First-principles data

Q: What does DFT (PBE) give for the (001) marcasite FeTe$_{2}$ surface (film 3.9 angstroms in thickness) (remark: doubtful)?
A: The density of states within about 0.2 eV of the Fermi energy is 0.965 states/eV per atom.

Task: estimate the DFT (PBEsol) result for the (10$\bar{1}$1) epsilon-TiO surface (film 7.1 angstroms in thickness).
Answer: γ$_{surf}$ 1.79 J/m^2